Formula  Case  Theory  Remark  Result
hydroxylated wz-ZnO(0001) slab with a bridging OH surface density of 5.6 nm⁻²  reaction Ru(EtCp)2 → Ru(EtCp)* + EtCp* (Ru(EtCp)2 = bis(ethylcyclopentadienyl)ruthenium), 1.08 nm² supercell  r2SCAN+rVV10  not checked against measurements; the polar slab has an unscreened field  energy change of reaction from isolated reactants to adsorbed products -0.74 eV
pristine Ru(0001)  tricarbonyl(trimethylenemethane)ruthenium adsorbed on a full inhibitor layer of p-toluidine (bound by toluidine → C7H8N* + ½ H2; 1.9 per nm²), less one molecule per cell,, 1.57 nm² supercell  optB88-vdW//r2SCAN+rVV10  not checked against measurements  energy change on adsorption of the intact molecule (negative if bound) -3.20 eV
W(110) with a (2×1) overlayer of 0.5 ML O in threefold hollow sites  bis(ethylcyclopentadienyl)ruthenium adsorbed on a full inhibitor layer of butanethiol (bound by BuSH → C4H9S* + ½ H2; 5.3 per nm²), less one molecule per cell,, 1.70 nm² supercell  r2SCAN+rVV10  the reference layer relaxed to a lower form  shortest Ru–H distance between the molecule and an inhibitor (Ru in the molecule, H in the inhibitor) 3.05 Å; height of the precursor's Ru relative to the undisturbed layer's topmost non-H atom 1.4 Å; net Bader charge of the adsorbed molecule 0.02 e
bare NiSi(010), in the setting Pnma, whose b is the shortest axis  reaction Ru(EtCp)2 → Ru(EtCp)* + EtCp* (Ru(EtCp)2 = bis(ethylcyclopentadienyl)ruthenium) at a full inhibitor layer of butanethiol (bound by BuSH → C4H9S* + H*; 4.4 per nm²), less one molecule per cell,, 1.13 nm² cell  r2SCAN+rVV10  not checked against measurements; from a constrained structure, not a true saddle; the reference layer relaxed to a lower form; the slab has a lower form  ETS relative to the separated reactants 3.62 eV; transition-state energy relative to the adsorbed state 4.26 eV; change in transition-state energy due to the inhibitor (inhibited − uninhibited, most favorable site on each) 5.51 eV
wurtzite CoO(0001) with 5.7 bridging OH per nm² (a model of cobalt's native oxide), carrying the product of O-H* + Mo(NMe2)4 → O-Mo(NMe2)3* + HNMe2  reaction Mo(NMe2)3* + H2 → MoH(NMe2)2* + HNMe2, 1.40 nm² supercell  r2SCAN+rVV10  the precursor's own reaction is doubtful; the reference surface relaxed to a lower form  Bader charge on the reacting Co atom in the transition state 1.16 e; Bader charge on the reacting Mo atom in the transition state 2.29 e; Bader charge on the reacting N atom in the transition state -1.14 e
bare Mo(110)  reaction Mo(MeCp)(CO)2(NO) → O* + C8H7MoNO2* (Mo(MeCp)(CO)2(NO) = dicarbonyl(methylcyclopentadienyl)(nitrosyl)molybdenum) at a full inhibitor layer of aniline (bound by aniline → C6H6N* + ½ H2; 2.6 per nm²), 1.54 nm² cell  r2SCAN+rVV10  other bonds change too; the inhibitors move aside, over an unknown barrier  Bader charge on the reacting N atom in the transition state -0.89 e; Bader charge on the reacting O atom in the transition state -0.85 e
pristine Cu(111)  reaction C4H7O2* → C4H7O* + O* at a full inhibitor layer of butanoic acid (bound by nPrCOOH → C4H7O2* + ½ H2; 6.1 per nm²), 1.48 nm² supercell  optB88-vdW//r2SCAN+rVV10  r2SCAN+rVV10 missed its lab check on layers' densities and losses  reaction barrier 2.20 eV
methylated amorphous SiO2 with 2.8 × 10¹⁴ Si-CH3/cm² and 1.4 × 10¹⁴ OH/cm² (SiOCH model)  dicobalt hexacarbonyl tert-butylacetylene adsorbed, 1.45 nm² supercell  transition-state theory on r2SCAN+rVV10  not checked against measurements; one patch of a glass that a learned potential made; the slab may have a lower form  Ea(molecular desorption, 250 °C) in the Arrhenius rate law 0.64 eV; log10 of the pre-exponential factor for molecular desorption in s⁻¹ at 250 °C 18.5; decadic logarithm of the molecular desorption rate constant in s⁻¹ at 150 °C 10.8; decadic logarithm of the molecular desorption rate constant in s⁻¹ at 250 °C 12.3
hydroxylated monoclinic ZrO2(-111), with 4.5 bridging OH per nm², carrying the product of O-H* + Ru(dmpd)2 → O-Ru(dmpd)* + Hdmpd  reaction Ru(dmpd)* + H2 → RuH* + Hdmpd, surface cell area 1.33 nm², p = 10 Pa  transition-state theory on r2SCAN+rVV10  not checked against measurements; includes a rearrangement of the surface; the precursor's own reaction is doubtful; with estimated vibrations  lg(A/s⁻¹) for the forward reaction of the adsorbed reactant, T = 250 °C 13.8; log10[k(250 °C)/s⁻¹] for the adsorbed precursor state reacting 6.1
amorphous HfO2 with 6.7 OH per nm², carrying the product of Mo(cht)(CO)3 → Mo(cht)(CO)2* + CO  reaction Mo(cht)(CO)2* + H2 → Mo(cht)(CO)2(H2) (which leaves the surface), 1.19 nm² cell, gas at 10 Pa  transition-state theory on rev-vdW-DF2//r2SCAN+rVV10  not checked against measurements; one patch of a glass that a learned potential made; the precursor's own reaction is doubtful; the reference surface relaxed to a lower form; the surface rearranged as it relaxed  Ea,des of the gaseous product at 250 °C (Arrhenius) 0.71 eV; common logarithm of k_des in s⁻¹ for the volatile product at 250 °C 10.9
pristine Ir(111)  reaction SiC5H14N* → SiC4H12N* + CH* + H* at a full inhibitor layer of (dimethylamino)trimethylsilane (bound by SiMe3(NMe2) → SiC5H14N* + ½ H2; 1.9 per nm²), 1.59 nm² supercell  transition-state theory on optB88-vdW//r2SCAN+rVV10  r2SCAN+rVV10 missed its lab check on layers' densities and losses; faster ways of decomposing weren't searched; other bonds change too; the product can fall back, so it assumes a further step that takes 1 s; the products may lie far above their lowest places; with estimated vibrations  common logarithm of the net per-site reaction rate in s⁻¹ at 150 °C, competition from other reactions ignored 6.7; common logarithm of the net per-site reaction rate in s⁻¹ at 250 °C, competition from other reactions ignored 7.8; common logarithm of the net per-site reaction rate in s⁻¹ at 350 °C, competition from other reactions ignored 7.1; common logarithm of the net per-site reaction rate in s⁻¹ at 450 °C, competition from other reactions ignored 6.0
TiN(100) (clean surface)  reaction [C4H10Si]H* + MoCl5 → [C4H10Si]MoCl4* + HCl at a full inhibitor layer of butylsilane (bound by SiH3(nBu) → SiC4H11* + ½ H2; 5.6 per nm²), less one molecule per cell,, 1.78 nm² supercell  r2SCAN+rVV10  not checked against measurements; other bonds change too  reaction energy to the fully separated products, referenced to the separated reactants 0.41 eV
Si(100)-(2×1), with one NH2 and one H on each dimer, and every NH2 on the same side of the row  HfCl4 adsorbed, 1.18 nm² cell, gas at 10 Pa  transition-state theory on HSE06-D3(BJ)//r2SCAN+rVV10  not checked against measurements  log10(equilibrium coverage) of the molecularly adsorbed species at 250 °C, as a fraction of sites and with reactions neglected 0.0
bare C54-phase TiSi2(001)  reaction [C2H5O]* + MoO2Cl2 → Cl* + [C2H5O]MoO2Cl at a full inhibitor layer of ethanol (bound by EtOH → C2H5O* + H*; 5.1 per nm²), surface cell area 1.57 nm², p = 10 Pa  transition-state theory on r2SCAN+rVV10  not checked against measurements; from a constrained structure, not a true saddle; the slab has a lower form; the top may be a constrained point on the way into the layer; with estimated vibrations  Arrhenius parameter Ea for the rate constant from the adsorbed state at 400 °C 0.21 eV; lg(A/s⁻¹) for the forward reaction of the adsorbed reactant, T = 400 °C 10.4; log10[k(400 °C)/s⁻¹] for the adsorbed precursor state reacting 8.8; base-10 logarithm of the reactive sticking coefficient, 400 °C -4.5
4H-SiC(0001) with 1 ML of H (one atop each surface Si)  reaction Si-H* + Hf(NEtMe)4 → Si-Hf(NEtMe)3* + HNEtMe (Hf(NEtMe)4 = tetrakis(ethylmethylamido)hafnium), surface cell area 1.56 nm², p = 10 Pa  transition-state theory on r2SCAN+rVV10  this method missed its lab check on sticking probabilities; a lower path may exist; on the hexagonally stacked one of this polytype's two terraces; the saddle may be that of another motion  common logarithm of the net per-site reaction rate in s⁻¹ at 150 °C, competition from other reactions ignored -20.0; common logarithm of the net per-site reaction rate in s⁻¹ at 250 °C, competition from other reactions ignored -17.1; common logarithm of the net per-site reaction rate in s⁻¹ at 350 °C, competition from other reactions ignored -15.1; common logarithm of the net per-site reaction rate in s⁻¹ at 450 °C, competition from other reactions ignored -13.7
amorphous Si3N4 with 4.3×10¹⁴ cm⁻² NH2 and 4.3×10¹⁴ cm⁻² NH  reaction [C8H18O3P]* + Mo(CO)6 → [C8H18O3P]Mo(CO)5* + CO at a full inhibitor layer of octylphosphonic acid (bound by OctPO3H2 + NH2* → PC8H18O3* + NH3; 4.3 per nm²), surface cell area 1.16 nm², p = 10 Pa  transition-state theory on HSE06-D3(BJ)//r2SCAN+rVV10  not checked against measurements; from a constrained structure, not a true saddle; its edge-sharing tetrahedra may be unusually reactive; one patch of a glass that a learned potential made; the final products' energy is unknown; the slab has a lower form; with estimated vibrations  common logarithm of the net per-site reaction rate in s⁻¹ at 150 °C, competition from other reactions ignored -52.8; common logarithm of the net per-site reaction rate in s⁻¹ at 250 °C, competition from other reactions ignored -42.8; common logarithm of the net per-site reaction rate in s⁻¹ at 350 °C, competition from other reactions ignored -35.9
hexagonal La2O3(0001) surface with a hydroxyl density of 10.0 OH/nm²  reaction O-H* + Hf(NMe2)4 → O-Hf(NMe2)3* + HNMe2 (Hf(NMe2)4 = tetrakis(dimethylamido)hafnium), surface cell area 1.20 nm², p = 10 Pa  transition-state theory on HSE06-D3(BJ)//r2SCAN+rVV10  r2SCAN+rVV10 missed its lab check on sticking probabilities; a lower path may exist; other bonds change too; the slab has a lower form; the surface has many forms, and lower ones may exist  log10 of the rate constant of the reverse reaction in s⁻¹ at 250 °C 7.9; base-10 logarithm of the reactive sticking coefficient, 250 °C 0.0
bare Cu(111) versus amorphous Si3N4 with 4.3 NH2 and 4.3 NH per nm²  initial uptake of Si(NCO)4 with no inhibitor, precursor at 10 Pa  transition-state theory on r2SCAN+rVV10 (no better than guessing on published processes)  this method missed its lab check on sticking probabilities; first steps on ideal surfaces, not a film's selectivity; one patch of a glass that a learned potential made; the slab has a lower form; this approach missed its lab check on selectivity; uptake on Cu(111) may be too high  base-10 logarithm of the uptake rate on Cu(111) relative to Si3N4 at 150 °C -7.3; base-10 logarithm of the uptake rate on Cu(111) relative to Si3N4 at 250 °C -5.7
AlN(0001), with NH2 on three in four of the top Al atoms and NH3 on the rest, carrying the product of N-H* + Mo(NMe2)4 → N-Mo(NMe2)3* + HNMe2  reaction Mo(NMe2)3* + H2 → MoH(NMe2)2* + HNMe2, 1.00 nm² cell  r2SCAN+rVV10  not checked against measurements; the polar slab has an unscreened field; the precursor's own reaction is doubtful; the reference surface relaxed to a lower form  transition-state energy relative to the adsorbed state 1.22 eV; ETS relative to the separated reactants 1.13 eV; reaction energy to the fully separated products, referenced to the separated reactants 0.07 eV
bare Co(0001)  tris(acetylacetonato)ruthenium adsorbed, 1.47 nm² cell  r2SCAN+rVV10  crowded by its periodic images; the adsorbed molecule has a nearly broken bond  energy change on adsorption of the intact molecule (negative if bound) -2.82 eV
TiC(100) (clean surface)  reaction RuCp2 → Ru(C5H5)* + C5H5* (RuCp2 = bis(cyclopentadienyl)ruthenium), 1.21 nm² supercell  r2SCAN+rVV10  not checked against measurements; the path was followed in a higher electronic state  energy change from isolated reactants to adsorbed products, surface annealed -0.54 eV
bare cubic TaN(100), distorted  reaction BuSH → SBu* + H* (by S-H scission, on the surface's metal atoms; BuSH = butanethiol), 1.54 nm² supercell  r2SCAN+rVV10  this method missed its lab check on barriers; a structure isn't fully relaxed; the ideal slab's distortion is peculiar to this cell  transition-state energy relative to the adsorbed state 0.18 eV; ETS relative to the separated reactants -1.20 eV
pristine Pt(111)  reaction MoCl5 → MoCl4* + Cl* at a full inhibitor layer of butanal (bound by butanal → C4H7O* + ½ H2; 5.4 per nm²), 1.67 nm² supercell  rev-vdW-DF2//r2SCAN+rVV10  not checked against measurements; the inhibitors move aside, over an unknown barrier; the reference layer relaxed to a lower form  ETS relative to the separated reactants 1.10 eV; change in transition-state energy due to the inhibitor (inhibited − uninhibited, most favorable site on each) 3.46 eV